Simulation summary

* B4 magnesium sulphide: HSE06@PBE calculated band gap 4.5 eV
* CoAuIn4 (R-3m): PBE calculated band gap 0.0 eV
* orthorhombic Cd2PbS3 (Imm2), (100) face, 6.3 Å slab: HSE06@PBE calculated band gap 2.3 eV
* CdGePAs (R3m), (11-20) surface, 8.1 Å film: PBE calculated band gap 0.2 eV